Computed values

Q: What does DFT (PBEsol) give for a EuZn3(110) slab (Fm-3m) (film thickness 7.0 Å)?
A: The net magnetic moment μ is 1.80 μ_B/atom.

Task: estimate the revPBE result for a (100)-oriented surface of ZrO2 (zirconia) (P4_2/nmc) (film thickness 7.2 Å).
Answer: electron affinity (EA) 2.38 eV
Experiment gives ZrO2 (phase not stated) an electron affinity of 2.07 eV.

Q: What does AM05 give for fluorite-type nickel disilicide?
A: The DOS near E_F (about ±0.4 eV) is 0.285 states/eV per atom.

Q: What does DFT (PBE) give for a body-centered cubic gold(111) slab (film thickness 3.7 Å) (remark: doubtful: it includes the strain energy of another functional's geometry)?
A: The surface energy σ is 0.91 J/m².
When Au (fcc, Fm-3m) is measured, the mean surface energy is 1.4 J/m² (solid surface tension).

Q: What does r2SCAN meta-GGA give for Zr2NbMoC4 (C2/m)?
A: The DOS near E_F (about ±0.2 eV) is 0.354 states/eV per atom.

Task: estimate the PW91 result for WMo3S8 (Pmm2).
Answer: m_h* (harmonic average over directions) 0.763 m0

Q: What does DFT (PBE) give for Sn4As3P (Pm-3m)?
A: The polycrystalline longitudinal sound velocity is 4.198 km/s, the v_t (polycrystal) is 2.333 km/s and the Debye temperature from elastic wave velocities is 268.7 K.

Task: estimate the DFT (PBEsol) result for Ge substituting for As in chalcopyrite MgSiAs2 (I-42d) (1 in 16).
Answer: substitutional energy 1.46 eV

Q: What does DFT (PBE) give for the (10-10) surface of Hf2NbN3 (P-3m1) (5.5 Å film)?
A: The DOS near E_F (about ±0.2 eV) is 0.676 states/eV per atom.

Task: estimate the optB88-vdW result for Ge3Bi2Te6 (Cm).
Answer: DOS near E_F (about ±0.4 eV) 0.201 states/eV per atom

Q: What does DFT (PBE) give for the (110) surface of L10 NiFe (P4/mmm) (5.3 Å film) (remark: doubtful)?
A: The spin polarization around the Fermi energy is -64.75 %.

Q: What does r2SCAN meta-GGA give for an Al4PAsSb2(010) slab (Cm) (film thickness 6.2 Å)?
A: The electron affinity (EA) is 4.97 eV.

Q: What does DFT (PBEsol) give for Sr2CaMgF8 (I4/mmm)?
A: The theoretical density is 3.940 g cm⁻³, the ⟨d_NN⟩ is 2.293 Å, the lattice parameter a is 5.460 Å, the unit-cell parameter c is 11.07 Å, the average nearest-neighbor distance around Ca (CN = 8) is 2.373 Å and the average nearest-neighbor distance around Mg (CN = 8) is 2.251 Å.

Task: estimate the DFT (PBE) result for an orthorhombic platinum silicide(100) slab (Pnma) (film thickness 11.2 Å) (remark: doubtful: it includes the strain energy of another functional's geometry).
Answer: surface energy σ 1.51 J/m²

Q: What does optB86b-vdW give for brucite MgH2O2?
A: The theoretical E_g^dir is 4.486 eV.

Q: What does DFT (PBE) give for the (100) surface of cristobalite-type AlPO4 (I-4) (10.2 Å film)?
A: The electron affinity (EA) is 4.53 eV.

Q: What does DFT (PBEsol) give for Mg4Zn4TeSe7 (Pm)?
A: The electron band mass is 0.12 m0.

Q: What does r2SCAN meta-GGA give for HgInGaTe4 (I-4)?
A: The lattice parameter a is 6.356 Å and the unit-cell parameter c is 12.08 Å.

Q: What does DFT (PBEsol) give for a neutral vacancy on the nickel sublattice (V_{Ni}) in Li2NiIn (F-43m) (32-atom supercell, referenced to the pure elements)?
A: The formation enthalpy is 0.53 eV.

Task: estimate the HSE06 hybrid DFT result for a freestanding sheet of ZrSnS4 (P2/m) (2 layers thick).
Answer: ionisation energy 7.18 eV

Task: estimate the PET-MAD-S 1.6 (machine-learned potential) result for Ga4AlSb5 (R3m).
Answer: bulk modulus B 49 GPa

Q: What does DFT (PBEsol) give for zirconium replacing tantalum (Zr_{Ta}) in ScTaO4 (scandium tantalate) (I4_1md) (on 1 of 6 sublattice sites)?
A: The lattice parameter a is 6.750 Å, the unit-cell parameter c is 6.301 Å, the average distance from the dopant site to its 6 nearest neighbors is 2.091 Å and the relative change in mean atomic volume is 1.174 %.

Q: What does DFT (PBE) give for the (110) surface of rock-salt BaTe (Fm-3m) (14.7 Å film)?
A: The theoretical E_g^dir is 2.000 eV.

Q: What does PBE+D3(BJ) give for TaVW2O11 (R3m)?
A: The ΔH_f is -2.25 eV/atom.

Q: What does PBE+D3 give for a Hg2SeTe(11-20) slab (R3m) (film thickness 4.5 Å)?
A: The theoretical band-gap energy is 1.68 eV.

Q: What does DFT-LDA give for a sheet of SnO (Pmn21) (1 layer)?
A: The ionisation energy is 5.74 eV.
Experiment gives SnO (P4/nmm) an ionisation energy of 4.65 eV (film, p-type, measured in air, photoelectron spectroscopy in air).

Task: estimate the DFT (PBEsol) result for Sr substituting for La in rock-salt LaAs (Fm-3m) (1 in 27) (remark: doubtful).
Answer: substitutional energy 1.40 eV

Task: estimate the DFT (PBEsol) result for SnSi2C3 (Cmc2_1).
Answer: bulk modulus B 192 GPa

Q: What does DFT (PBEsol) give for Fe2PtNi (Pmmm)?
A: The mean atomic volume is 12.1 Å³/atom.

Q: What does DFT (PBE) give for phosphorus replacing oxygen (P_{O}) (site 1 of 3) in Ta2O5 (tantalum pentoxide) (Cmmm) (20% P doping)?
A: The total magnetization of the cell is 0.918 μ_B and the largest local magnetic moment (spin contribution) is 0.390 μ_B.

Task: estimate the HSE06@PBE result for a CsTlClI(110) slab (P4mm) (film thickness 14.1 Å).
Answer: theoretical E_g^dir 3.708 eV

Task: estimate the DFT (PBE) result for silver replacing tin (Ag_{Sn}) (site 2 of 2) in a sheet of CdSn3O4 (8.33% Ag doping).
Answer: thickness t measured between outermost atomic centres 2.369 Å, average distance from the dopant site to its 4 nearest neighbors 2.526 Å and relative variation of the area per atom 0.923 %